DFT results

compound & case & method & remark & result \\
\hline
a free-standing (111) film of 8 cation layers cut from polar orthorhombic (Pca21) Hf0.5Zr0.5O2 & polar axis c, Hf and Zr in alternate planes, with 4 H2O taken up on each face and 1 × (H⁺ taken off on the positive face and H⁺ added on the negative face) per 45 Å² cell & r2SCAN+rVV10 & not checked against measurements; some molecules are loosely bound and turn easily; sensitive to the arrangement of H; the k-mesh can miss a band edge & ionization energy (IE) of the surface toward which the polarization points 6.31 eV; VBM depth below the vacuum level of the negative polar face 5.05 eV; electron affinity (EA) on the face with positive polarisation charge 1.94 eV; electron affinity χ of the negatively poled surface 0.68 eV; calculated E$_{g}$ (counting any surface states) 4.37 eV \\
a free-standing (110) film of 8 cation layers cut from polar orthorhombic (Pca21) HfO2 & polar axis c, at -3% biaxial strain, bare & HSE06 on r2SCAN+rVV10 geometries & not checked against measurements; it may have no barrier to the lower form; only metastable; the k-mesh can miss a band edge & energy from the valence band maximum to the vacuum level (average of both surfaces) 6.19 eV; EA (average of both surfaces) 1.38 eV; calculated E$_{g}$ (counting any surface states) 4.81 eV \\
a free-standing (111) film of 8 cation layers cut from cubic P-43m ZrO2 & bare, held to its symmetry & r2SCAN+rVV10 & not checked against measurements; keeps its phase only while its symmetry is held; the k-mesh can miss a band edge & ionisation energy I measured to the upper of the slab's two vacuum levels 7.04 eV; IE (lower-E$_{vac}$ face) 6.96 eV; electron affinity (E$_{vac}$ − E$_{C}$), higher-E$_{vac}$ face 2.98 eV; lower-vacuum-level-side electron affinity 2.89 eV; calculated E$_{g}$ (counting any surface states) 4.07 eV \\